Simulation summary

pristine (0001) facet of β-phase Si3N4, N atom (bonded to C and W) of intact adsorbed W(NtBu)2(NMe2)2, areal coverage of 0.67 per square nanometer / r²SCAN on r²SCAN+rVV10 geometries (remark: the surface is metastable, as it has a lower form; partly dissociated, with a bond stretched by over 18%; less sure, as electrons probably drifted into a level that the hole pulls down) / final-state Bader charge of N, including the core-hole charge -1.04 e / increase in the adsorbate's Bader electron population with the core hole (an overestimate of the charge transfer) 0.43